Computed values

With PET-OMat-S (machine-learned potential), we obtain for trigonal InAl3Sb4 (P3m1) (+3% isotropic strain within the (11-20) plane) a volume per atom of 33.1 Å^3/atom.